Computed values

[DFT-HSE06] tetragonal LaTaO4 (101) surface (I4_1/a), thickness t = 14.6 Å: calculated Eg (direct) = 5.253 eV
[HSE06+D3] HfPt3S8 (C2/m), sheet, 1 layer: calculated Eg (direct) = 2.055 eV
[HISS] orthorhombic InBr2 (Pnna): calculated Eg (direct) = 3.830 eV
[HSE12] monoclinic NaO2Cl (100) surface (C2/c), thickness t = 11.6 Å: calculated Eg (direct) = 5.197 eV
[DFT-HSE06] YInO3 (Pnma), (001) surface, 8.2 Å film: calculated Eg (direct) = 3.440 eV
[sX-LDA] orthorhombic SbAsTe3 (Pnma), two-dimensional (2D) nanosheet, 1 monolayer: calculated Eg (direct) = 1.199 eV
[DFT-HSE06] orthorhombic Pb3CdSeTe3 (010) surface (Amm2), thickness t = 8.8 Å: calculated Eg (direct) = 1.631 eV
[r²SCAN+rVV10] tetragonal Mg3ZnO4 (100) surface (P4/nmm), thickness t = 4.5 Å: calculated Eg (direct) = 0.788 eV
[optB88-vdW] monoclinic LuSbI6 (C2), two-dimensional (2D) nanosheet, N = 2 layers: calculated Eg (direct) = 2.620 eV
[DFT-HSE06] monoclinic RbAuBr4 (001) surface (P2_1/c), thickness t = 17.5 Å: calculated Eg (direct) = 2.463 eV
[HSE06+D3] SiSbSe3 (R-3): calculated Eg (direct) = 1.143 eV
[GW (G0W0@r²SCAN)] tetragonal NaAgC2 (110) surface (P4/mmm), thickness t = 10.5 Å: calculated Eg (direct) = 4.227 eV
[DFT-HSE06] CsTlZn2Sb2 (P-3m1), (11-20) surface, 4.5 Å film: calculated Eg (direct) = 1.514 eV
[r²SCAN+D3(BJ)] TiSn4Se10 (C2/m): calculated Eg (direct) = 0.652 eV
[BLYP] monoclinic Pb5CdSe6 (010) surface (C2/m), thickness t = 19.1 Å: calculated Eg (direct) = 0.731 eV
[DFT-HSE06] LaOH (F-43m): calculated Eg (direct) = 4.969 eV
[DFT-HSE06] tetragonal Mg2SSe (110) surface (I-42d), thickness t = 10.2 Å: calculated Eg (direct) = 3.901 eV
[DFT-HSE06] tetragonal RaBe2P2 (100) surface (I4/mmm), thickness t = 11.3 Å: calculated Eg (direct) = 0.988 eV
[HISS+SOC] orthorhombic BiAlO3 (001) surface (Pcca), thickness t = 4.9 Å: calculated Eg (direct) = 3.631 eV
[HSEsol] tetragonal In2GaP2As (100) surface (I-4m2), thickness t = 4.1 Å: calculated Eg (direct) = 1.927 eV
[HSE06+D3(BJ)] monoclinic TiGeTe6 (C2/m), two-dimensional (2D) nanosheet, 1 monolayer: calculated Eg (direct) = 0.853 eV, direction-averaged hole mass mh (harmonic mean) = 0.137 m₀
[DFT-PBEsol] hexagonal CsScS2 (11-20) surface (P6_3/mmc), thickness t = 3.8 Å: calculated Eg (direct) = 2.714 eV
[WC] orthorhombic InAlO3 (Pnma): calculated Eg (direct) = 2.537 eV
[DFT-HSE06] Ga5PAs2Sb2 (Cm): calculated Eg (direct) = 0.888 eV
[DFT-HSE06] orthorhombic Pb2SnS3 (001) surface (Pmmn), thickness t = 11.8 Å: calculated Eg (direct) = 1.472 eV
[DFT-HSE06] Ruddlesden-Popper Rb3Cd2Cl7 (100) surface, thickness t = 7.8 Å: calculated Eg (direct) = 4.446 eV
[DFT-HSE06] monoclinic NaPSe3 (010) surface (C2/m), thickness t = 7.7 Å: calculated Eg (direct) = 2.233 eV
[SOGGA] monoclinic Sb2Se3 (010) surface (P2_1/m), thickness t = 6.0 Å: calculated Eg (direct) = 1.190 eV; vs measured: bulk Sb2Se3 (Pnma): smallest direct gap = 1.22 eV
[r²SCAN+D3(BJ)] LiScPdSn (F-43m), (110) surface, 4.6 Å film (remark: doubtful: the gap is so narrow that the bands may be crossed or inverted): calculated Eg (direct) = 0.104 eV
[DFT-PBEsol] tetragonal NaBTiO4 (100) surface (I-4), thickness t = 12.3 Å: calculated Eg (direct) = 1.056 eV
[MS1] monoclinic Y2ScIn3Se6 (010) surface (C2/m), thickness t = 18.0 Å: calculated Eg (direct) = 1.089 eV
[HISS] tetragonal CuBO2 (110) surface (I-42d), thickness t = 15.2 Å: calculated Eg (direct) = 4.058 eV